Mo5Cr2 (Fmmm), +1% isotropic strain within the (001) plane by MACE-MPA-0 (machine-learned potential) → E(ε) − E(0) 4.055 meV atom⁻¹, average in-plane stress (tensile positive) 4.331 GPa
LaYGeI2 (R3m), +2% isotropic strain within the (0001) plane by LDA → E(ε) − E(0) 6.357 meV atom⁻¹, average in-plane stress (tensile positive) 1.526 GPa
ordered CdTe0.75Se0.25 (P-43m), shear strain of +3.6% between the [001] and [110] directions by PET-OMAD-S (machine-learned potential) → E(ε) − E(0) 2.534 meV atom⁻¹, τ_shear 0.695 GPa
Ga5Al5C6N2 (P3m1), +5.4% shear strain between [11-20] and [1-100] by PET-OMat-S (machine-learned potential) → E(ε) − E(0) 10.78 meV atom⁻¹, τ_shear 5.271 GPa
In2GaAlO6 (R3), +2% axial strain in the [0001] direction by MACE-MPA-0+D3(BJ) (machine-learned potential) → E(ε) − E(0) 2.821 meV atom⁻¹, uniaxial stress (+ tensile, − compressive) 4.168 GPa
ScBa2BiO6 (P4/mmm), biaxially strained by +4.5% in the (001) plane, cell otherwise fixed by PBEsol → E(ε) − E(0) 51.85 meV atom⁻¹, average in-plane stress (tensile positive) 11.15 GPa
AlIn4GaTe3Se3, sheet, -1.5% biaxial strain in its plane by r²SCAN → E(ε) − E(0) 4.147 meV atom⁻¹, mean in-plane 2D stress (positive = tensile) -1.205 N/m
plattnerite (lead dioxide), +1.6% axial strain in the [110] direction by PET-OMat-S (machine-learned potential) → E(ε) − E(0) 1.964 meV atom⁻¹, uniaxial stress (+ tensile, − compressive) 2.660 GPa
Cu2FeGeS4 (I-42m), +1.6% uniaxial strain along [001], other dimensions held by SevenNet-0 (machine-learned potential) (remark: not the ground state) → E(ε) − E(0) 1.279 meV atom⁻¹, uniaxial stress (+ tensile, − compressive) 1.368 GPa
Co2NiSi6 (P-3m1), shear strain of +1.8% between the [1-100] and [11-20] directions by GFN1-xTB (tight binding) → E(ε) − E(0) 0.600 meV atom⁻¹, τ_shear 0.760 GPa
cubic double perovskite Sr2ZnMoO6, uniaxial ε_[001] = +2%, ε⊥ = 0 by PBE → E(ε) − E(0) 2.578 meV atom⁻¹, uniaxial stress (+ tensile, − compressive) 3.597 GPa
CsYCdSe3 (Cmcm), -1% isotropic strain within the (010) plane by PBE → E(ε) − E(0) 1.537 meV atom⁻¹, average in-plane stress (tensile positive) -0.684 GPa
PtCoO2 (R-3m), -0.75% isotropic strain within the (11-20) plane by PET-OMAD-S (machine-learned potential) → E(ε) − E(0) 1.982 meV atom⁻¹, average in-plane stress (tensile positive) -4.200 GPa
YAgTe2 (P-42_1m), +2% axial strain in the [110] direction by PBEsol → E(ε) − E(0) 2.055 meV atom⁻¹, uniaxial stress (+ tensile, − compressive) 1.177 GPa
gamma-lithium aluminate, -0.8% isotropic strain within the (001) plane by PET-MAD-S 1.6+D3(BJ) (machine-learned potential) → E(ε) − E(0) 0.637 meV atom⁻¹, average in-plane stress (tensile positive) -1.246 GPa
CuGaW2O8 (P2), -4.5% isotropic strain within the (001) plane by MACE-MPA-0 (machine-learned potential) → E(ε) − E(0) 32.84 meV atom⁻¹, average in-plane stress (tensile positive) -10.87 GPa